Computed values

r²SCAN on HSE06 geometries gives Mo on Si's site in 3C-SiC [F-43m] (3C polytype, charge +1, spin 1/2, about D2d symmetry, nucleus: C with 4 Si at 1.88 to 1.89 Å, 3.63 Å from the atom with the most spin, mean of 4 alike) (remark: in a test radical the isotropic part was over 25% off the all-electron value) an isotropic ¹³C hyperfine coupling a of -1.15 MHz and an axial ¹³C hyperfine coupling b (A∥ = a + 2b) of 0.17 MHz.
HSE06 predicts that the O–Ge complex (O$_{C}$–Ge$_{C}$) in diamond (C) (charge -1, spin 1/2, about C1 symmetry, nucleus: C with 3 C at 1.47 to 1.55 Å and 1 Ge at 2.24 Å, 2.94 Å from the atom with the most spin) has an isotropic ¹³C hyperfine coupling a of 30.2 MHz, an axial ¹³C hyperfine coupling b (A∥ = a + 2b) of 4.90 MHz, a net spin on the atom (in its Voronoi cell) of 0.040 electrons, a net s spin on the atom (in its PAW sphere) of 0.005 electrons and a net p spin on the atom (in its PAW sphere) of 0.025 electrons.